Calculated properties

CCSD(T)//ωB97X-D3(BJ) gives the gas-phase dissociative electron attachment e⁻ + BClI2 → BClI + I⁻ (remark: not checked against measurements) a thermochemical threshold energy at 0 K of 0.36 eV.
ωB97M-V//ωB97X-D3(BJ) predicts that the gas-phase dissociative electron attachment e⁻ + Si(NMe2)3(OEt) → Si(NMe2)2(OEt)⁻ + NMe2 (remark: not checked against measurements) has a thermochemical threshold energy at 0 K of 3.12 eV.
PBE0-D3(BJ)//ωB97X-D3(BJ) gives the gas-phase dissociative electron attachment e⁻ + HfCp(NMe2)3 → HfCp(NMe2)2⁻ + NMe2 (remark: not checked against measurements) a thermochemical threshold energy at 0 K of 3.72 eV.
CCSD(T)//ωB97X-D3(BJ) predicts that the gas-phase dissociative ionization e⁻ + AsHMe2 → AsHMe⁺ + CH3 + 2 e⁻ (remark: not checked against measurements) has a thermochemical threshold energy at 0 K of 11.18 eV.
r2SCAN-D4//ωB97X-D3(BJ) predicts that the gas-phase dissociative electron attachment e⁻ + WCl5(OH2) → WCl4(OH2)⁻ + Cl (remark: not checked against measurements) has a thermochemical threshold energy at 0 K of 0.90 eV.
B2GP-PLYP-D3(BJ)//ωB97X-D3(BJ) gives dissociative ionization of gas-phase SiFBrI by electron impact to give SiFI⁺ + Br + 2e⁻ (remark: not checked against measurements) a thermochemical threshold energy at 0 K of 11.51 eV.
ωB97M-V//ωB97X-D3(BJ) gives the gas-phase dissociative ionization e⁻ + ZrCl3(Me-amd) → ZrCl3⁺ + Me-amd + 2 e⁻ (Me-amd: N,N'-dimethylacetamidinato) (remark: not checked against measurements) a thermochemical threshold energy at 0 K of 12.61 eV.
PBE0-D3(BJ)//ωB97X-D3(BJ) predicts that the gas-phase dissociative electron attachment e⁻ + Zr(NMe2)(OH) → Zr(OH)⁻ + NMe2 (remark: not checked against measurements; a ground state's spin is unsure) has a thermochemical threshold energy at 0 K of 3.17 eV.
PBE0-D3(BJ)//ωB97X-D3(BJ) predicts that electron-impact dissociative attachment of GaF2(OH) gas forming GaF(OH) and F⁻ (remark: not checked against measurements) has a thermochemical threshold energy at 0 K of 1.83 eV.
B2GP-PLYP-D3(BJ)//ωB97X-D3(BJ) predicts that the gas-phase dissociative electron attachment e⁻ + ZrF3(NMe2) → ZrF3⁻ + NMe2 (remark: not checked against measurements) has a thermochemical threshold energy at 0 K of 2.95 eV.
B2GP-PLYP-D3(BJ)//ωB97X-D3(BJ) predicts that electron-impact dissociative attachment of AuCl(NH3) gas forming Au(NH3) and Cl⁻ (remark: not checked against measurements) has a thermochemical threshold energy at 0 K of 0.84 eV.
r2SCAN-D4//ωB97X-D3(BJ) gives neutral loss of NCO on electron ionization of gaseous WF5(NCO) (products: WF5⁺ + NCO + 2 e⁻) (remark: not checked against measurements) a thermochemical threshold energy at 0 K of 12.75 eV.